DFT results

The band of the rock of CH3 bonded to Si (the 3rd highest in wavenumber of 3 such; one mode per cell) at the reacting site after the step SiMe3(NMe2) → SiMe3* + NMe2* on α-Al2O3(0001) surface without adsorbates (1.4 nm² per periodic cell) was studied in DFT-PBEsol (remark: such values missed their lab check in r2SCAN+rVV10; other bonds also changed, which the equation doesn't show; the product may have lower forms), where its band position (harmonic approximation) equals 697 cm^-1.
A gain peak (mostly the O-H stretch of OH bonded to Si; the higher in wavenumber of 2 such) in the infrared difference spectrum (after less before, reacting groups only, field normal to the surface, 20 cm-1 line width) of the step Zn-O-H* + HfCl4 → Zn-O-HfCl3* + HCl (earlier: ZnMe2 binds at O-H and loses Me as CH4, then H2O replaces the grafted group's Me with OH, releasing CH4) on α-cristobalite SiO2(101) with 4.9 single silanols per nm² (1.6 nm² cell) was studied in r2SCAN+rVV10 (remark: such values missed their lab check in r2SCAN+rVV10; the product may have lower forms), where its band position (harmonic approximation) equals 3828 cm^-1.
The band of the C-H stretch of CH bonded to two C and two Mo (the lower in wavenumber of 2 such; one mode per cell) at the reacting site after the step C5H5* → C5H4* + H* (earlier: Cp is adsorbed alone) on bare Mo(110) (1.1 nm² cell) was studied in rev-vdW-DF2 (remark: such values missed their lab check in r2SCAN+rVV10; the product may have lower forms), where its band position (harmonic approximation) equals 2720 cm^-1.
Within DFT-PBEsol, the band of the bend of OH bonded to two Hf (the 3rd highest in wavenumber of 7 such; 2 modes per cell) at the reacting site before the step O-H* + O-Hf(OH)3* → (O)2Hf(OH)2* + H2O (earlier: HfCl4 binds at O-H and loses Cl as HCl, then H2O replaces the grafted group's Cl with OH, releasing HCl (three times)) on (-111) facet of monoclinic HfO2 hydroxylated to 2.3 terminal and 2.3 bridging OH sites per nm² (1.3 nm² per periodic cell) (remark: such values missed their lab check in r2SCAN+rVV10) is found to have an intensity-weighted centroid of the harmonic frequencies of 816 cm^-1.
The band of the antisymmetric N-H stretch of hydrogen-bonded NH2 bonded to Si (one mode per cell) at the reacting site before the step N-H* + HfCl4 → N-HfCl3* + HCl on amorphous Si3N4 with 4.3 NH2/nm² and 4.3 NH/nm² (1.2 nm² per periodic cell) was studied in rev-vdW-DF2 (remark: such values missed their lab check in r2SCAN+rVV10; one small patch, and a learned potential made the glass), where its band position (harmonic approximation) equals 3533 cm^-1.
Within DFT-PBEsol, the band of the rock of CH3 bonded to O (mixed with the O-C stretch of CH3 bonded to O; 2 modes per cell) at the reacting site after the step Si-H* + Hf(MeCp)2Me(OMe) → Si-Hf(MeCp)2(OMe)* + CH4 on Si(100)-(2×1):H with one H bonded to each Si of every dimer (1.2 nm² per periodic cell) (remark: the product may have lower forms) is found to have an intensity-weighted centroid of the harmonic frequencies of 1172 cm^-1.
The band of the symmetric C-H stretch of CH3 bonded to N (one mode per cell) at the reacting site after the step SiMe3(NMe2) → SiMe3* + NMe2* on bare buckled-dimer Ge(100)-p(2×2) surface (1.3 nm² per periodic cell) was studied in r2SCAN+rVV10 (remark: the product may have lower forms), where its band position (harmonic approximation) equals 2927 cm^-1, its 0→1 transition wavenumber (Morse oscillator estimate) equals 2799 cm^-1 and its harmonic frequency with H replaced by D equals 2107 cm^-1.
A carbon vacancy next to a boron atom occupying a silicon lattice site in 4H-SiC (4H polytype, charge 0, Cs symmetry, local vibrational mode: the 2nd highest of 2, mostly of atoms other than the defect's B, in a phonon gap) was studied in PBEsol at r2SCAN's lattice (remark: its lab check passed, but had no case like this), where its harmonic wavenumber ν̃ equals 699 cm^-1.
Within RPBE at r2SCAN's lattice, a native nitrogen interstitial next to a boron atom occupying a gallium lattice site in wurtzite GaN (P6_3mc) (charge +2, Cs symmetry, local vibrational mode: the highest of 11, shared by the defect's B and N) is found to have a harmonic wavenumber ν̃ of 1331 cm^-1.
Within r2SCAN+rVV10, the band of the symmetric C-H stretch of CH3 bonded to Sn (2 modes per cell) at the reacting site after the step O-SnMe3* + H2O → O-SnMe2(OH)* + CH4 (earlier: SnMe4 binds at O-H and loses Me as CH4) on amorphous InGaZnO4 surface with 6.9 OH groups per nm² (1.2 nm² per periodic cell) (remark: such values missed their lab check in r2SCAN+rVV10; one small patch, and a learned potential made the glass; the product may have lower forms) is found to have an intensity-weighted centroid of the harmonic frequencies of 3023 cm^-1, a 0→1 transition wavenumber (Morse oscillator estimate) of 2895 cm^-1 and a harmonic frequency with H replaced by D of 2163 cm^-1.